DFT results

monoclinic EuCu2Sn2 (space group C2/m, #12) by HSE06 → lowest zone-centre optic mode frequency (negative when imaginary) 78.46 cm-1
tetragonal TiV2Ga4 (space group I4/mmm, #139) by HSE06 → lowest zone-centre optic mode frequency (negative when imaginary) 104.4 cm-1
tetragonal Ag2MnSnSe4 (space group I-42m, #121) by PBEsol → lowest zone-centre optic mode frequency (negative when imaginary) 33.51 cm-1
monoclinic GeSiO4 (space group P21/c, #14) by r2SCAN → lowest zone-centre optic mode frequency (negative when imaginary) 201.2 cm-1, orientation-averaged phonon thermal conductivity at 300 K 35.38 W/m·K, mean κ_lat of the monoisotopic crystal at T = 300 K 37.05 W/m·K
monoclinic CsKLi2ZrTe4 (space group P2, #3) by PBEsol → lowest zone-centre optic mode frequency (negative when imaginary) 27.40 cm-1, mean high-frequency relative permittivity 5.123, long-wavelength index of refraction (isotropic average) 2.263
trigonal HfSn2S4Se2 (space group P-3m1, #164) by BEEF-vdW → lowest zone-centre optic mode frequency (negative when imaginary) 14.34 cm-1
In4BSb5 (space group R3m) by PET-OMat-S (machine-learned potential) → lowest zone-centre optic mode frequency (negative when imaginary) 24.26 cm-1
rhombohedral LaPd2Al (space group R-3m, #166) by PET-OMat-S (machine-learned potential) → lowest zone-centre optic mode frequency (negative when imaginary) 89.74 cm-1
half-Heusler ScRhTe, (001) biaxial strain, ε = +0.75% by PET-MAD-S 1.6+D3(BJ) (machine-learned potential) → lowest zone-centre optic mode frequency (negative when imaginary) 176.1 cm-1
tetragonal elemental fluorine (space group I4/m, #87), under 2 GPa pressure by HSE06+D3(BJ) → lowest zone-centre optic mode frequency (negative when imaginary) -62.63 cm-1
orthorhombic Zr4RuCu (space group Cmmm, #65), +1% (100) biaxial strain, out-of-plane dimension fixed by PET-OMAD-S (machine-learned potential) → lowest zone-centre optic mode frequency (negative when imaginary) 88.73 cm-1
tetragonal W2AlSb3 (space group P-4m2, #115) by PBEsol → lowest zone-centre optic mode frequency (negative when imaginary) 96.41 cm-1
In2Au2Ag (space group P-3m1) by MACE-MPA-0 (machine-learned potential) → lowest zone-centre optic mode frequency (negative when imaginary) 40.44 cm-1
tetragonal Ta2Al (space group I4/mmm, #139) by r2SCAN → lowest zone-centre optic mode frequency (negative when imaginary) 145.8 cm-1
Ba2NaIn (space group Fm-3m) by r2SCAN → lowest zone-centre optic mode frequency (negative when imaginary) 41.13 cm-1
CaTe (space group P63/mmc), at 1.5 GPa, started as wurtzite by r2SCAN → lowest zone-centre optic mode frequency (negative when imaginary) 58.35 cm-1, mean high-frequency relative permittivity 4.641, long-wavelength index of refraction (isotropic average) 2.154, birefringence Δn (ne − no) 0.221
orthorhombic bismuth metasilicate (space group Cmc21, #36), -1% uniaxial strain parallel to [100] by r2SCAN → lowest zone-centre optic mode frequency (negative when imaginary) 56.93 cm-1, mean high-frequency relative permittivity 4.570, long-wavelength index of refraction (isotropic average) 2.138
beta-silver aluminum oxide, +1.5% uniaxial strain parallel to [001] by r2SCAN → lowest zone-centre optic mode frequency (negative when imaginary) 50.24 cm-1, mean high-frequency relative permittivity 3.871, long-wavelength index of refraction (isotropic average) 1.968
Ta2O5 (space group Cmmm), +1.5% shear strain between [001] and [100] by r2SCAN+D3(BJ) → lowest zone-centre optic mode frequency (negative when imaginary) -29.99 cm-1, mean high-frequency relative permittivity 4.880, long-wavelength index of refraction (isotropic average) 2.209 [measured: unstrained Ta2O5 (phase not stated): electronic permittivity = 4.84 (from refractive index squared), refractive index = 2.28 (at 400 nm)]
tetragonal InGa2AlP4 (space group P-42m, #111) by PBEsol → lowest zone-centre optic mode frequency (negative when imaginary) 78.19 cm-1, mean high-frequency relative permittivity 10.21, long-wavelength index of refraction (isotropic average) 3.196
rhombohedral Ga5N3As2 (space group R3m, #160), +2% (10-10) biaxial strain, out-of-plane dimension fixed by PBEsol → lowest zone-centre optic mode frequency (negative when imaginary) 47.04 cm-1
tetragonal TiCu3In4 (space group P4/mmm, #123) by HSE06 → lowest zone-centre optic mode frequency (negative when imaginary) 59.94 cm-1
Sc3Pt2Al (space group Immm), -2% biaxial strain in the (001) plane by HSE06 → lowest zone-centre optic mode frequency (negative when imaginary) 56.62 cm-1
tetragonal Cu2Co2PtNi (space group P4/mmm, #123) by SevenNet-l3i5 (machine-learned potential) → lowest zone-centre optic mode frequency (negative when imaginary) 76.37 cm-1
tetragonal SiGe3O8 (space group P-4, #81), +2.4% (001) biaxial strain, out-of-plane dimension fixed by r2SCAN → lowest zone-centre optic mode frequency (negative when imaginary) 40.44 cm-1
tetragonal magnesium boronitride (space group P4/mmm, #123), (001) biaxial strain, ε = -1.5% by HSE06 → lowest zone-centre optic mode frequency (negative when imaginary) 151.3 cm-1
rock salt sodium bromide (space group Fm-3m, #225), +2% uniaxial strain parallel to [110] by PBEsol → lowest zone-centre optic mode frequency (negative when imaginary) 130.6 cm-1
tetragonal Nb2VMo (space group P4/mmm, #123) by PBEsol → lowest zone-centre optic mode frequency (negative when imaginary) 119.5 cm-1, phonon-limited in-plane resistivity ρab at 300 K 14.67 micro-ohm cm, phonon resistivity ρph parallel to c at T = 300 K 13.40 micro-ohm cm, electron-phonon coupling strength λ 0.873, electron mean free path (EMFP) at 300 K 4.263 nm
Sn2AsTe (space group R-3m) by HSE06 → lowest zone-centre optic mode frequency (negative when imaginary) 20.30 cm-1
monoclinic LaAuSe2 (space group C2/m, #12), fixed LaAuS2 cell by PBEsol → lowest zone-centre optic mode frequency (negative when imaginary) -29.39 cm-1
costibite CoSbS (space group Pmn21) by PET-OMat-S (machine-learned potential) → lowest zone-centre optic mode frequency (negative when imaginary) 110.5 cm-1
tetragonal Ta2Hf2GeSi (space group P4mm, #99) by HSE06 → lowest zone-centre optic mode frequency (negative when imaginary) 24.22 cm-1